{"compound": "a-GaZnO (Ga:Zn = 5:1)", "system": "O atom (bonded to 3 Ga; 2.89 Å from the defect) at an O vacancy holding one H (charge -1; as H on metal; the missing O was bonded to 3 Ga; nearest metals Ga at 1.5 Å, Ga at 1.7 Å, Ga at 1.9 Å, Ga at 3.3 Å and Ga at 3.5 Å)", "method": "HSE06 on r²SCAN geometries", "remark": "such values missed their lab check; a learned potential made the glass; metals trap two of the electrons, and in HSE06 such forms are almost never as stable as charge +1", "C_Q (e²qQ/h) of ¹⁷O [MHz]": 5.01}
{"compound": "Cl/Si(111)", "system": "reaction H2(g) + Cl* → H* + HCl(g) (exchange with a surface group; the two bonds swap partners) at a surface Si atom, 1.15 nm² supercell", "method": "rev-vdW-DF2//r²SCAN+rVV10", "remark": "not checked against measurements", "adsorption energy before reaction, E(adsorbed) − E(separated) [eV]": -0.04, "energy of the separated products relative to the separated reactants [eV]": 0.74, "E_rxn with the gaseous product still adsorbed, relative to the separated reactants [eV]": 0.57, "desorption energy of the gas-phase product [eV]": 0.16}
{"compound": "methylated amorphous SiO2 with 2.8 Si-CH3/nm² and 1.4 OH/nm² (model of SiOCH)", "system": "1,3-dimethylimidazol-2-ylidene adsorbed, surface cell area 1.45 nm²", "method": "r²SCAN+rVV10", "remark": "one patch of a glass that a learned potential made; the slab may have a lower form", "shift in the slab cell's dipole moment caused by adsorption (positive end towards vacuum counted as positive) [e Å]": 0.36, "zero-point correction to the adsorption energy, ΔE_ZPE [eV]": 0.06, "entropy of adsorption in the harmonic approximation at 250 °C and 1 bar [J/(mol K)]": -174}
{"compound": "alpha′-Ag3In", "system": "orientation-averaged, single crystal, diffuse surface scattering (p = 0)", "method": "r²SCAN + a Boltzmann size-effect model", "remark": "not checked against measurements; its bulk resistivity comes from a calculation that missed its lab check", "resistivity of a 5 nm wide square wire at 295 K [μΩ·cm]": 24.0, "resistivity of a 10 nm wide square wire at 295 K [μΩ·cm]": 14.8, "resistivity of a 20 nm wide square wire at 295 K [μΩ·cm]": 10.1, "resistivity of a 50 nm wide square wire at 295 K [μΩ·cm]": 7.32}
{"compound": "rubidium–tin neutral-atom pair in isolation", "system": "projectile: Rb, target: Sn at rest, energy: lab frame, scattering: classical, potential: repulsive part, state: lowest found", "method": "scalar-relativistic r²SCAN", "remark": "not checked against measurements", "−(1/N)(dE/dx)_n at E = 172 eV [eV Å²]": 449, "−(1/N)(dE/dx)_n at E = 516 eV [eV Å²]": 822, "−(1/N)(dE/dx)_n at E = 1720 eV [eV Å²]": 1520, "−(1/N)(dE/dx)_n at E = 5160 eV [eV Å²]": 2380}
{"compound": "aqueous half-reaction [MoO2F3(H2O)]⁻ + H⁺ + e⁻ ⇌ [MoOF3(OH)(H2O)]⁻", "method": "ωB97M-V/C-PCM//B3LYP-D4 with no outer waters", "remark": "the same calculation in ωB97M-V/SMD missed its lab check", "E°_red (vs. SHE) [V]": 0.34}
{"compound": "ZnO", "space_group": "P6_3mc", "system": "(11-20) PSF, fault vector 1/2[1-101], fault spacing 31 Å", "method": "TASK on r²SCAN geometries", "remark": "not checked against measurements; a shift away from the gap comes only from the repetition", "calculated BGN [eV]": -0.005, "valence band maximum relative to that of the perfect crystal [eV]": 0.016, "ΔE_c relative to the perfect crystal (positive = higher in energy) [eV]": 0.021}
{"compound": "surface reaction SiH4* → SiH3* + H* on the Ni-terminated δ-Ni2Si(100) surface (axes b < a < c)", "method": "optB88-vdW//rev-vdW-DF2", "remark": "the same calculation in rev-vdW-DF2 missed its lab check", "E_TS − E_IS, with the adsorbed reactant as initial state [eV]": 0.09, "transition-state energy referenced to the vapor-phase reactant [eV]": -1.46}
{"compound": "ZnInGaO4", "space_group": "R3m", "system": "Pt_{In}, orientationally averaged, ordered configuration, 1×10²⁰ cm⁻³ defects in the +1 charge state, without scattering by free carriers", "method": "PBEsol (partly with r²SCAN force constants) + T-matrix and Boltzmann transport", "remark": "the same calculation in r2SCAN missed its lab check on dopants that give free carriers; the defect's scattering is probably a little low; the real, disordered material conducts heat much less well; probably a little high, from the phonon mesh", "lattice thermal conductivity reduction at 300 K [%]": 8.9, "added lattice thermal resistivity Δ(1/κ_L) at 300 K [m K/kW]": 4.2}
{"compound": "oxygen vacancy in TiN(111)/a-HfO2/TiN(111) stack with 5.2 extra O atoms per nm²", "system": "in a-HfO2, 5.5 Å from the outermost atomic plane of the electrode at interface 1, coordinated by 4 Hf, 8.6×10¹³ cm⁻²", "method": "HSE", "remark": "one site in one model; includes a wider rearrangement of the stack; includes a false magnetism of the electrode; far spins add noise; not checked against measurements", "E_form (E_F = electrode Fermi level, μ referenced to molecular O2) [eV]": 5.09, "reaction energy for O scavenging from this site by the electrode, interstitial incorporation in its interior (negative = exothermic) [eV]": 6.09, "ΔE_scav for O from this site into a N vacancy already present in the electrode (< 0 favourable) [eV]": 0.69, "ΔE for O transfer from this site to the nearest interface (negative = exothermic) [eV]": -0.45}
{"compound": "Mg2Pb", "space_group": "Pnma", "system": "r2SCAN-relaxed structure, b < a < c", "method": "LAK", "ballistic-limit conductance per cross-sectional area, current crossing the (001) plane [×10¹⁵ S/m²]": 0.253, "ballistic-limit conductance per cross-sectional area, current crossing the (100) plane [×10¹⁵ S/m²]": 0.293, "ballistic-limit conductance per cross-sectional area, current crossing the (010) plane [×10¹⁵ S/m²]": 0.312, "ballistic-limit conductance per cross-sectional area, current crossing the (110) plane [×10¹⁵ S/m²]": 0.320, "ballistic-limit conductance per cross-sectional area, current crossing the (101) plane [×10¹⁵ S/m²]": 0.283, "ballistic-limit conductance per cross-sectional area, current crossing the (011) plane [×10¹⁵ S/m²]": 0.312}
{"compound": "elementary step SiF3* → SiF2* + F* on the Ru/Si-terminated (110) surface of RuSi in the CsCl structure type", "method": "RPBE//rev-vdW-DF2", "E_TS − E_IS, with the adsorbed reactant as initial state [eV]": 0.90}
{"compound": "AlMe2Cl adsorbed on bare rutile SnO2(110)", "system": "undissociated, 0.78 molecules/nm²", "method": "rev-vdW-DF2//r²SCAN+rVV10", "remark": "not checked against measurements; depends on the slab's thickness; counts from the monomer, though the vapour can be largely dimers; at best metastable, as a reacted form is lower in r2SCAN+rVV10", "adsorption energy (negative if bound) [eV]": -2.57}
{"compound": "gas-phase dissociative ionization e⁻ + ZnEt(nPr) → ZnEt + nPr⁺ (rearranged) + 2 e⁻", "method": "B2GP-PLYP-D3(BJ)//ωB97X-D3(BJ)", "remark": "not checked against measurements", "thermodynamic threshold energy at 0 K [eV]": 9.97}
{"compound": "NbNiP2", "space_group": "Pnma", "system": "r2SCAN structure, axes b < a < c", "method": "GGA-PBEsol", "ρ₀λ product along a (constant mean free path approximation) [×10⁻¹⁶ Ω m²]": 21.7, "b-axis ρ₀λ figure of merit in the constant-mean-free-path approximation [×10⁻¹⁶ Ω m²]": 24.8, "c-axis ρ₀λ figure of merit in the constant-mean-free-path approximation [×10⁻¹⁶ Ω m²]": 30.3, "ratio λ/⟨σ⟩ of mean free path to direction-averaged conductivity (constant λ) [×10⁻¹⁶ Ω m²]": 25.1}
{"compound": "single interstitial In atom in a-Si2N2O", "system": "+1 charge state, average over supercells", "method": "r²SCAN", "remark": "not checked against measurements; a learned potential made the glass; a lower path may be missing", "E_m for migration 10 Å away from the lowest-energy site [eV]": 4.43}